Calculated properties

(010) Ge2PdPt surface [Pmc21, No. 26], 18.8 Å thick film by PBE -> average DOS within approximately ±0.2 eV of the Fermi level 0.454 states/eV per atom
(110) L21 Co2FeSi surface, 5.9 Å thick film by PBE -> average DOS within approximately ±0.2 eV of the Fermi level 0.760 states/eV per atom, spin polarization P close to the Fermi level -23.87 %, largest atomic spin magnetic moment 2.887 Bohr magnetons
AsNbS4 [Cm, No. 8], two-dimensional structure, 2 layers thick by PBE+D3(BJ) (remark: doubtful) -> average DOS within approximately ±0.2 eV of the Fermi level 0.139 states/eV per atom
(10-10) CN2NbTi2 surface [P-3m1, No. 164], 5.3 Å thick film by PBE -> average DOS within approximately ±0.2 eV of the Fermi level 0.786 states/eV per atom
(001) marcasite FeTe2 surface, 3.9 Å thick film by PBE (remark: doubtful) -> average DOS within approximately ±0.2 eV of the Fermi level 0.971 states/eV per atom
SeTeZr [P3m1, No. 156] by PBE+D3(BJ) -> average DOS within approximately ±0.2 eV of the Fermi level 0.260 states/eV per atom, average electron speed at the Fermi level 4.251 10⁵ m/s
(11-20) Sc2V surface [P-6m2, No. 187], 4.7 Å thick film by PBE -> average DOS within approximately ±0.2 eV of the Fermi level 1.465 states/eV per atom, spin polarization P close to the Fermi level -4.95 %, largest atomic spin magnetic moment 1.936 Bohr magnetons
(11-20) MoN2Nb surface [P-6m2, No. 187], 7.4 Å thick film by AM05 -> average DOS within approximately ±0.2 eV of the Fermi level 0.437 states/eV per atom
ordered PtGe0.5Si0.5, (100)-oriented film, film thickness ca. 8 Å, Miller indices {110} in the underlying tetragonal lattice, Sn substitution at the outermost Ge positions by PBE -> average DOS within approximately ±0.2 eV of the Fermi level 0.364 states/eV per atom
(100) Hf2N3Ti surface [C2/m, No. 12], 19.9 Å thick film by vdW-DF-cx (remark: doubtful) -> average DOS within approximately ±0.2 eV of the Fermi level 0.347 states/eV per atom
NiPtSi2, (010)-oriented film, around 12 Å in thickness, indices relative to the ordered structure's axes, outermost Pt exchanged for Co by PBE -> average DOS within approximately ±0.2 eV of the Fermi level 0.439 states/eV per atom
(010) GeLaPt2Si surface [Pmm2, No. 25], 10.8 Å thick film by PBE -> average DOS within approximately ±0.2 eV of the Fermi level 0.451 states/eV per atom
Se4SnTa [P2/m, No. 10], two-dimensional structure, 2 layers thick by r2SCAN -> average DOS within approximately ±0.2 eV of the Fermi level 0.381 states/eV per atom
(10-10) STi surface [P63/mmc, No. 194], 8.5 Å thick film by PBE -> average DOS within approximately ±0.2 eV of the Fermi level 1.208 states/eV per atom
AlCu, (10-10)-oriented film, slab thickness ca. 7 Å, Miller indices {211} referred to the underlying cubic lattice by PBE -> average DOS within approximately ±0.2 eV of the Fermi level 0.286 states/eV per atom
(100) Mo2Re surface [Fmmm, No. 69], 4.7 Å thick film by vdW-DF-cx -> average DOS within approximately ±0.2 eV of the Fermi level 1.379 states/eV per atom